ZnAlAsSe (Pmn2₁, orthorhombic), temperature: 900, bands: hse06, carriers: holes, doping: 19; perturbation theory (r2SCAN); electronic permittivity, as AMSET was given it 7.3
aluminum nitride (AlN) (Fm3̄m, cubic); r²SCAN; lattice thermal conductivity along a at 300 K by the Boltzmann equation in r2SCAN 75.33 W/(m K); lattice thermal conductivity along b at 300 K by the Boltzmann equation in r2SCAN 75.33 W/(m K); lattice thermal conductivity along c at 300 K by the Boltzmann equation in r2SCAN 75.33 W/(m K); free path beyond which half of the heat is carried at 300 K by the Boltzmann equation in r2SCAN 66.2 nm; mean lattice thermal conductivity with one isotope of each element at 300 K by the Boltzmann equation in r2SCAN 75.37 W/(m K); share of the heat-carrying phonons' scattering that is by four-phonon collisions at 300 K by the Boltzmann equation in r2SCAN 5.6 % [lab value: AlN (P63mc): thermal conductivity 170 W/(m K) (manufacturer's data)]